C17H15N2O2 in Cc by r²SCAN+rVV10 => conduction-band effective mass along b 13 m_e, c-axis electron effective mass 22 m_e
NH4CaBr3 in P2_1 by r²SCAN+rVV10 => me* at 8° from a 0.34 m_e, conduction-band effective mass along b 0.43 m_e, effective electron mass at 8° to the ab-plane normal 0.44 m_e
SnMn2PbO6 in R3 by r²SCAN+U => me* in the ab plane 1.2 m_e, c-axis electron effective mass 1.4 m_e
Zr2MgRb2Se6 in C2/m by r²SCAN+rVV10 => me* at 2° from a 0.68 m_e, conduction-band effective mass along b 0.73 m_e, effective electron mass at 2° to the ab-plane normal 2.9 m_e